Br atom loss from gaseous AsOBr₂ to form AsOBr by r2SCAN-D4//ωB97X-D3(BJ) (remark: not checked against measurements) -> bond dissociation energy at 0 K 1.11 eV
the gas-phase dissociation GaBr3(CO) → GaBr3 + CO by ωB97M-V//ωB97X-D3(BJ) (remark: not checked against measurements) -> bond dissociation energy at 0 K 0.24 eV
gas-phase dissociation Ru(CO)(PMe3) → Ru(CO) + PMe3 by B2GP-PLYP-D3(BJ)//ωB97X-D3(BJ) (remark: not checked against measurements; a ground state's spin is unsure) -> bond dissociation energy at 0 K 2.26 eV
GeCl₂(OH)₂(g) dissociating to GeCl₂(OH)(g) and OH(g) by CCSD(T)//ωB97X-D3(BJ) (remark: not checked against measurements) -> bond dissociation energy at 0 K 4.38 eV
Cl atom loss from gaseous SnCl₂(OH) to form SnCl(OH) by ωB97M-V//ωB97X-D3(BJ) (remark: not checked against measurements) -> bond dissociation energy at 0 K 1.77 eV
gas-phase dissociation 4-MeC6H4NH2 → C7H7 (SMILES Cc1cc[c]cc1) + NH2, parent molecule: 4-methylaniline by PBE0-D3(BJ)//ωB97X-D3(BJ) (remark: not checked against measurements) -> bond dissociation energy at 0 K 4.42 eV
gas-phase dissociation SiH3(nBu) → SiH2(nBu) + H by ωB97M-V//ωB97X-D3(BJ) (remark: not checked against measurements) -> bond dissociation energy at 0 K 3.97 eV
gas-phase dissociation SnMe4 → SnMe3 + CH3 by r2SCAN-D4//ωB97X-D3(BJ) (remark: not checked against measurements) -> bond dissociation energy at 0 K 2.70 eV
the gas-phase dissociation TiCl3(OMe) → TiCl3 + OCH3 by ωB97M-V//ωB97X-D3(BJ) (remark: not checked against measurements; unsure, as CCSD(T) disagrees) -> bond dissociation energy at 0 K 3.81 eV
gas-phase dissociation MoO(NMe2) → MoO + NMe2 by B2GP-PLYP-D3(BJ)//ωB97X-D3(BJ) (remark: not checked against measurements) -> bond dissociation energy at 0 K 3.78 eV
gas-phase dissociation AuMe3 → AuMe2 + CH3 by CCSD(T)//ωB97X-D3(BJ) (remark: not checked against measurements) -> bond dissociation energy at 0 K 1.78 eV
Cl atom loss from gaseous Si₂HCl₅ to form SiHCl₂SiCl₂, parent molecule: pentachlorodisilane by CCSD(T)//ωB97X-D3(BJ) (remark: not checked against measurements) -> bond dissociation energy at 0 K 4.59 eV
gas-phase dissociation Ir(hfac)(cod) → Ir(cod) + hfac, cod: 1,5-cyclooctadiene, hfac: hexafluoroacetylacetonato by ωB97M-V//ωB97X-D3(BJ) (remark: not checked against measurements) -> bond dissociation energy at 0 K 5.46 eV
H atom loss from gaseous SiH₃ to form SiH₂ by r2SCAN-D4//ωB97X-D3(BJ) (remark: not checked against measurements) -> bond dissociation energy at 0 K 3.22 eV
gas-phase dissociation SeH(tBu) → SeH + tBu by ωB97M-V//ωB97X-D3(BJ) (remark: not checked against measurements) -> bond dissociation energy at 0 K 2.48 eV
F atom loss from gaseous SF₅Cl to form SF₄Cl by PBE0-D3(BJ)//ωB97X-D3(BJ) (remark: not checked against measurements) -> bond dissociation energy at 0 K 3.73 eV